Crystal & Symmetry & Method & R2SCAN gap with the coupling [eV] \\
\hline
Ag$_2$Br$_6$GeSn & R3 & r2SCAN+SOC & 2.43 \\
Ca$_3$GeN$_3$ & R$\bar{3}$ & r2SCAN+SOC & 0.79 \\
Bi$_2$MoO$_{10}$Te$_2$ & C2/c & r2SCAN+SOC & 2.48 \\
B$_9$LiO$_{15}$Sr & R3c & r2SCAN+SOC & 6.23 \\
Cl$_6$HfNa$_2$ & R$\bar{3}$ & r2SCAN+SOC & 4.53 \\
C6H8N6O4 & P-1 & r2SCAN+SOC & 3.43 \\
C$_{11}$H$_{15}$N$_3$O$_4$S & P$\bar{1}$ & r2SCAN+SOC & 2.40 \\
Na2UO2Cl4 & C2/m & r2SCAN+SOC & 2.31 \\
SnF3 & C2/c & r2SCAN+SOC & 4.12 \\
C$_4$H$_{12}$AlN & P2$_1$/c & r2SCAN+SOC & 5.64 \\
AuBaLaSe$_3$ & Cmcm & r2SCAN+SOC & 1.71 \\
Rb3KBr4 & Cmmm, #65 & r2SCAN+SOC & 4.84 \\